r2SCAN+rVV10 run on C₁₈H₁₂N₂NiS₂ [P2₁/c] finished: hole effective mass along the a axis = 0.59 m_0, hole mass along the b-axis = 5.2 m_0, hole effective mass perpendicular to the ab plane = 8.4 m_0
r²SCAN run on Na₂Ba₄Tc₂O₁₁ [Amm2] finished: mh* (∥ c) = 2.9 m_0, hole mass along the b-axis = 4.0 m_0, hole effective mass along the a axis = 29 m_0
r²SCAN run on Sb2O3 [P212121] finished: hole effective mass along the a axis = 1.6 m_0, mh* (∥ c) = 1.8 m_0, hole mass along the b-axis = 8.4 m_0
r²SCAN run on YIn2IO8 [Cmmm] finished: hole effective mass along the a axis = 0.30 m_0, mh* (∥ c) = 14 m_0
r²SCAN run on Na₃NbO₄ [C2/m] finished: effective mass of holes at 18° to the c-axis = 8.1 m_0, effective mass of holes at 18° to the bc-plane normal = 17 m_0, hole mass along the b-axis = 23 m_0
r²SCAN run on CaAg₅SbO₆ [P-31c] finished: mh (∥ ab) = 1.6 m_0, mh* (∥ c) = 1.4 m_0
r2SCAN+rVV10 run on Ba₃GeO [I4/mcm] finished: mh (∥ ab) = 0.51 m_0, mh* (∥ c) = 0.12 m_0
r2SCAN+rVV10 run on Cs₂GeTe₄ [Pnma] finished: mh* (∥ c) = 0.58 m_0, hole effective mass along the a axis = 3.4 m_0, hole mass along the b-axis = 4.1 m_0